Calculated properties

Calculations on Nb2FeTeS5 (space group #8) with HISS yield a computed energy band gap of 0.00 eV.

Calculations on GaPt2PdSc4 (space group #166) (+0.75% uniaxial strain parallel to [0001]) with DFT-HSE06 yield a computed energy band gap of 0.00 eV.

Calculations on Pd4Pt2Cu2Mn (space group #44) with DFT-PBEsol yield a computed energy band gap of 0.00 eV.

Calculations on Al6NiRh3 (space group #38) (at 12 GPa) with DFT-HSE06 yield a computed energy band gap of 0.00 eV.

With AM05, we obtain for TaMg2N3 (space group #12) a computed energy band gap of 1.09 eV.

Calculations on C10HgMn2O10 (space group #2) with CAM-B3LYP yield a computed energy band gap of 6.75 eV.

With DFT (LDA), we obtain for C12H12S4 (space group #14) (at 4 GPa) a computed energy band gap of 0.52 eV.

With DFT (LDA), we obtain for L21 AlCo2Ta a computed energy band gap of 0.00 eV.

Calculations on ZrTiSnS6 (space group R3) with HSE12s yield a computed energy band gap of 1.34 eV.

With DFT-PBEsol, we obtain for In3Ga3AsP5 (space group Pm) a computed energy band gap of 0.90 eV.

With DFT-HSE06, we obtain for CdAu2GeS4 (space group #31) (-0.8% isotropic strain within the (100) plane) a computed energy band gap of 2.03 eV.

Calculations on Nb3TiS6Se2 (space group #166) with DFT-HSE06 yield a computed energy band gap of 0.00 eV.

With DFT-HSE06, we obtain for Hf4Ag3PdCu4 (space group Fmm2) a computed energy band gap of 0.00 eV.

Calculations on CO2 (space group #60) (at 1.5 GPa) with HSE06+D3 yield a computed energy band gap of 8.44 eV.

With TPSS, we obtain for hexagonal La2O3 (space group #164) a computed energy band gap of 4.05 eV. As measured, it has a band gap of 6.0 eV.

Calculations on PdIn5 (space group P4/mmm) (-1.5% uniaxial strain along [110]) with DFT-HSE06 yield a computed energy band gap of 0.00 eV.